parallel bilayer of BN midway between Ab Bc and Ab Ca stacking, at +1% biaxial strain, sites lettered from the bottom, anions in capitals; HSE06-D3(BJ) on r2SCAN+rVV10 geometries (remark: not checked against measurements; sensitive to the layer spacing, which this method didn't relax); energy relative to Ab Bc stacking 3.75 meV per unit cell